Computed values

With DFT-PBEsol, we obtain for antipolar orthorhombic (Pbca) ZrO₂ doped with 6.25 cat.% Sn (on a (111) polar-phase template at 0% epitaxial strain, in its own energetically favored orientation, one Zr₃₀Sn₂O₆₄ quasirandom configuration) (remark: not checked against measurements) a computed energy band gap (counting any defect levels) of 3.55 eV.